First-principles data

When P replacing In near the interface of Al2O3 on In-terminated InP(001) (InP side of interface 1 (upper cation-terminated (001) face, against Al2O3), 0.4 Å deep, coordinated by 3 O + 2 P) is calculated with HISS (remark: one site in one model; a metastable level in HSE06; a charge may be bound only by the small cell; the same calculation in HSE06 missed its lab check), the transition level above valence band of InP (+1/0) is 0.72 eV.